{"compound": "regular Si-Si bond with added F near the interface of nitrided SiO2 on Si(001)", "system": "1.2 Å into the Si from interface 1", "method": "r²SCAN", "remark": "one site in one model; the same calculation in HSE06 missed its lab check", "transition level above valence band of Si (+1/-1) [eV]": 0.60}